First-principles data

crystal, space group, case, expt., method, remark, result
HfZrSeS2O3, -, 2D slab, -, GGA-PBE, doubtful: the cell and its end members may not have kept one structure, mixing energy relative to isostructural HfZrSeS5 and HfZrSeO5 sheets 117.7 meV atom⁻¹
AlAg3, Pm-3m, -, -, GGA-PBE, -, average volume per atom 17 A^3/atom
TaNb5N6, Pmm2, "F substituting for N (site 4 of 4), 1 in 12", -, GGA-PBEsol, -, unit-cell parameter a 2.932 Å; lattice constant b 8.653 Å; c-axis lattice parameter 5.078 Å; average distance from the dopant site to its 6 nearest neighbors 2.288 Å; change in cell volume per atom 1.233 %
CoNiSi4, R-3m, "neutral silicon vacancy (VSi) (4-fold site), 24-atom supercell, elemental reference states", -, PET-OMat-S (machine-learned potential), -, ΔEf 1.8 eV
ordered MoTe1.5S0.5, Cm, -, -, rev-vdW-DF2, -, formation enthalpy -0.4 eV/atom
Sr2TiMoO6, I4/m, "iron on the titanium site (FeTi), on 1 of 4 sublattice sites", -, GGA-PBEsol, -, N(E) within ~0.4 eV of EF 0.290 states/eV per atom; spin polarization near the Fermi level -18.63 %; maximum atom-resolved spin moment 3.303 μ_B
PbAs2O6, P-31m, -, -, TPSS, doubtful: it includes the strain energy of another functional's geometry, formation enthalpy -1.3 eV/atom
TaNbO5, Pmm2, -, -, GGA-PBEsol, -, calculated largest eigenvalue gap in the neighborhood of the Fermi level 1.859 eV; calculated highest occupied to lowest unoccupied eigenvalue gap 1.859 eV
NbW3Se4Te4, Pm, -, -, PET-OMat-S (machine-learned potential), doubtful: it includes the strain energy of another functional's geometry, formation enthalpy -0.4 eV/atom
GaTe, -, "neutral gallium vacancy (VGa) in a sheet, 36 atoms/cell", -, GGA-PBEsol, -, calculated largest eigenvalue gap in the neighborhood of the Fermi level 0.888 eV; calculated highest occupied to lowest unoccupied eigenvalue gap 0.000 eV
WC-type NbN, P-6m2, "(11-20)-oriented surface, 11.7 Å thick", -, LDA, -, N(E) within ~0.2 eV of EF 0.418 states/eV per atom
wurtzite AlP, P63mc, -, AlP (F-43m): band gap 2.45 eV (300 K), WC, -, calculated energy gap 1.8 eV